First-principles data

interface between CdGa and amorphous Al2O3
functional: r2SCAN meta-GGA
remark: a learned potential made the glass; this method failed a lab check: effective work function on HfO₂
EWF: 3.840 eV

Fm-3m NbN(100) on Fm-3m NaF(100)
functional: r2SCAN+rVV10 with HSE06 band edges
remark: this method failed a lab check: a barrier's change between two metals on one substrate
barrier height Φ_Bn: 1.04 eV
barrier height Φ_Bp: 7.79 eV

P-3m1 Pr2O2S(0001)/P63/mmc InSe(0001)
functional: r2SCAN+rVV10
work of separation W_sep: 0.45 J/m^2
shortest film–substrate distance: 3.32 angstrom
interface dipole Δ: 0.24 eV

InAs–Al0.8125Ga0.1875As0.0625Sb0.9375 heterointerface on GaSb(110)
functional: HSE06 + SOC
CBO (Al0.8125Ga0.1875As0.0625Sb0.9375 relative to InAs): 1.426 eV
VBO (InAs relative to Al0.8125Ga0.1875As0.0625Sb0.9375): -0.255 eV
theoretical band gap of InAs: 0.253 eV
theoretical band gap of Al0.8125Ga0.1875As0.0625Sb0.9375: 1.424 eV

P-3m1 SnS2(0001) on P21/m PbTi3O7(001)
functional: r2SCAN+rVV10 with HSE06 band edges
VBO (SnS2 relative to PbTi3O7): -0.89 eV
CBO (SnS2 relative to PbTi3O7): -1.89 eV

Pd on Si(111)
functional: r2SCAN with HSE06 band edges
barrier height Φ_Bn: 0.62 eV
barrier height Φ_Bp: 0.49 eV
experiment: Pd on Si: Schottky barrier for electrons 0.81 eV (n-type), Schottky barrier for holes 0.488 eV (p-type, I-V)

O as an interstitial at the interface of WSi2(110) on Si(111), 1.95×10¹⁴ per cm²
functional: HSE06 hybrid DFT
remark: another sort of site lies lower; an idealized interface; the same calculation in r2SCAN failed its lab check
electron injection barrier at the contact: 0.18 eV
p-type SBH: 0.98 eV

Ni2P/AlGaN2(0001) interface
functional: r2SCAN with HSE06 band edges
remark: this method failed its lab check
barrier height Φ_Bn: 2.40 eV
barrier height Φ_Bp: 1.78 eV

P-4m2 InGaSb2(001) [zincblende (100)] covered by C2/m As2Te3(201)
functional: r2SCAN+rVV10 with HSE06 band edges
VBO (As2Te3 relative to InGaSb2): -0.75 eV
CBO (As2Te3 relative to InGaSb2): -0.20 eV

GaP1−xSbx (x = 0.875)–AlAs1−xSbx (x = 0.6875) heterointerface on InP(110)
functional: HSE06 + SOC
CBO (AlAs0.3125Sb0.6875 relative to GaP0.125Sb0.875): 0.005 eV
VBO (GaP0.125Sb0.875 relative to AlAs0.3125Sb0.6875): 0.546 eV
theoretical band gap of GaP0.125Sb0.875: 0.630 eV
theoretical band gap of AlAs0.3125Sb0.6875: 1.180 eV

Pm-3m YZn(110)/C2/m Y2Si2O7(110) stack
functional: r2SCAN+rVV10 with HSE06 band edges
remark: this method failed a lab check: a barrier's change between two metals on one substrate
barrier height Φ_Bn: 1.45 eV
barrier height Φ_Bp: 5.17 eV

P63/mmc Hf(10-11)/Ccce AuSn4(001)
functional: r2SCAN+rVV10
work of separation W_sep: 2.97 J/m^2
shortest film–substrate distance: 2.82 angstrom
contact potential across the interface: -0.40 eV